Calculated properties

rev-vdW-DF2 run on Ti(CH3CH(CH3)O)4 adsorbed on N/Ti-terminated TiN(100) finished: shortest Ti–N bond length between adsorbate and surface = 1.91 Å, shortest Ti(adsorbate)–Ti(surface) bond length = 2.92 Å, shortest O–Ti bond length between adsorbate and surface = 2.10 Å, C-C bond length of the adsorbed species = 1.53 Å, Ti–O bond length in the adsorbate = 2.01 Å, longest C-O bond length in the adsorbate = 1.43 Å